DFT results

DFT (LDA) gives monoclinic La2Zn2Al3 (space group P21/m) a density of states within about 0.4 eV of the Fermi energy of 0.623 states/eV per atom.
DFT (r2SCAN) gives trigonal TlCdSbBr6 (space group P312) a calculated largest spacing between adjacent energy levels near the Fermi level of 2.825 eV and a calculated gap between the highest occupied and lowest unoccupied levels of 2.825 eV.
r2SCAN+rVV10 gives a (10-10) slab of rhombohedral IrNi (space group R-3m) (6.1 Å slab) (remark: doubtful: it includes the strain energy of another functional's geometry) a surface energy γ of 3.10 J m⁻².
vdW-DF-C09 gives a neutral O vacancy (site 1 of 5) in Ca4Bi6O13 (space group Amm2) (46-atom cell, from the pure elements) (remark: doubtful: it includes the strain energy of another functional's geometry) a defect formation enthalpy ΔHf of 1.87 eV.